{"compound": "Ge₄Sb₃Br₃", "space_group": "P2₁/m", "method": "DFT-r2SCAN", "density of states within about 0.4 eV of the Fermi level [states/eV per atom]": 0.403}
{"compound": "YMn₃Ta₃Ge₆", "space_group": "P6mm", "method": "AM05", "density of states within about 0.4 eV of the Fermi level [states/eV per atom]": 0.487, "spin polarisation near the Fermi level [%]": 9.67, "largest spin moment on one atom [μB]": 2.117}
{"compound": "Ge₃Si₅C₄", "space_group": "Pm", "system": "(100)-plane biaxial strain: +1.6%, cell clamped out of plane", "method": "DFT-r2SCAN", "density of states within about 0.4 eV of the Fermi level [states/eV per atom]": 0.155, "mean in-plane stress, positive in tension [GPa]": 4.164}
{"compound": "W₂Ru₂GeSi₇", "space_group": "Pm", "method": "DFT-PBE", "density of states within about 0.4 eV of the Fermi level [states/eV per atom]": 0.245}
{"compound": "Ni₁₂CdAl₃", "space_group": "P4/mmm", "method": "DFT-PBE", "density of states within about 0.4 eV of the Fermi level [states/eV per atom]": 0.974, "spin polarisation near the Fermi level [%]": -34.57, "largest spin moment on one atom [μB]": 0.327}
{"compound": "SrCaIr3O8", "space_group": "R3m", "method": "DFT-r2SCAN", "remark": "doubtful: the average over energy may be far from the value at the Fermi level itself, and can even change the other way", "density of states within about 0.4 eV of the Fermi level [states/eV per atom]": 0.444}
{"compound": "WMoGeSi₃", "space_group": "P4mm", "system": "(001) biaxial strain, ε = +1.2%", "method": "DFT (LDA)", "remark": "doubtful", "density of states within about 0.4 eV of the Fermi level [states/eV per atom]": 0.133}
{"compound": "HfV₄S₅Se₅", "space_group": "P3m1", "system": "at a pressure of 1 GPa", "method": "rSCAN", "density of states within about 0.4 eV of the Fermi level [states/eV per atom]": 0.476, "spin polarisation near the Fermi level [%]": 68.18, "largest spin moment on one atom [μB]": 1.263}